| Crystal | Space group | Method | Plasma energy [eV] | v_F,rms [×10⁵ m/s] | Product of electrical resistivity ρ and carrier mean free path λ [×10⁻¹⁶ Ω m²] | min. plasma freq. [eV] | Maximum plasma energy ħω_p [eV] | Resistivity–mean free path product along the best axis [×10⁻¹⁶ Ω m²] |
|---|---|---|---|---|---|---|---|---|
| Zr3AlN | Cmcm | r2SCAN meta-GGA | 3.70 | 4.23 | 16.0 | 1.79 | 5.33 | 8.43 |
| YSc2MgPt2 | P-3m1 | r2SCAN meta-GGA | 3.29 | 3.60 | 17.4 | 3.04 | 3.41 | 16.6 |